First-principles data

Compound & Space group & Case & Functional & Remark & Result \\
\hline
TiPdSi & Pnma & (110) surface, 4.8 Å film & DFT (PBEsol) & - & specific surface energy 2.22 J m⁻² \\
TiMo$_3$S$_5$Se$_3$ & Cm, No. 8 & arsenic atom occupying a selenium lattice site (As$_\text{Se}$) (site 2 of 3), 1 in 6 & PET-MAD-S 1.6 (machine-learned potential) & doubtful: it includes the strain energy of another functional's geometry & ΔE$_{sub}$ 1.06 eV \\
CuCd$_2$GaTe$_2$S$_2$ & C2, No. 5 & - & r²SCAN+D3(BJ) & - & computed bandgap energy 0.82 eV \\
LaYSbTe & R3m, No. 160 & lead atom occupying an antimony lattice site (Pb$_\text{Sb}$), 1 in 7 & r2SCAN meta-GGA & - & ΔE$_{sub}$ 1.20 eV \\
SrIn$_2$I$_4$(100) slab & C2/m, No. 12 & 18.2 Å film & HSE12 & - & computed bandgap energy 3.33 eV \\
La$_2$YIrO$_7$ & Ama2, No. 40 & - & HISS & - & net magnetization 0.18 μB/atom \\
Ba3LaTa2O9 & P-3m1 & Sb substituting for Ta, 1 in 6 & DFT (PBEsol) & doubtful: the average over energy may be far from the value at the Fermi level itself, and can even change the other way & density of electronic states g(E) within roughly 0.4 eV on either side of the Fermi level 0.153 states/eV per atom \\
BaVO2H & P4/mmm & neutral O interstitial, 30-atom cell & HISS & - & total spin moment m$_s$ of the cell 12 Bohr magnetons; largest atomic spin magnetic moment 1.602 Bohr magnetons \\
scandium aluminate perovskite & Pnma, No. 62 & carbon atom occupying an oxygen lattice site (C$_\text{O}$) (site 1 of 2), 8.33% C & DD-RSH-CAM & - & computed HOMO-LUMO energy gap ΔE$_{HL}$ 2.976 eV; total spin moment m$_s$ of the cell 2 Bohr magnetons; largest atomic spin magnetic moment 1.098 Bohr magnetons \\
PtTl$_{2}$Cl$_{5}$Br(100) & I4mm & 10.4 Å film & r2SCAN meta-GGA & - & VBM depth below vacuum 7.13 eV \\
C14 ZrV$_2$(10$\bar{1}$0) slab & - & 13.4 Å film & HSE06 hybrid DFT & - & vacuum work function 3.56 eV \\
AlZrTaO$_6$ & P4$_2$nm, No. 102 & - & r2SCAN meta-GGA & - & electron effective mass m* 1.22 m_e \\
LaPdNiSb2 & P4/nmm & - & r²SCAN+rVV10 & - & formation enthalpy -0.89 eV per atom \\
Ga$_3$N$_2$P & P3m1, No. 156 & neutral gallium vacancy (V$_\text{Ga}$) (next to 1 N), 24-atom cell & r2SCAN meta-GGA & - & density of electronic states g(E) within roughly 0.4 eV on either side of the Fermi level 0.176 states/eV per atom \\
PrAgPb & P63mc & - & r2SCAN meta-GGA & not the ground state & density of electronic states g(E) within roughly 0.2 eV on either side of the Fermi level 1.537 states/eV per atom; spin polarization near the Fermi level 87.99 %; largest atomic spin magnetic moment 2.026 Bohr magnetons \\
Sc$_4$Al$_3$N$_7$ & R3m, No. 160 & selenium atom occupying a nitrogen lattice site (Se$_\text{N}$) (site 3 of 7), 14.3% Se & r²SCAN+D3(BJ) & - & computed HOMO-LUMO energy gap ΔE$_{HL}$ 0.000 eV \\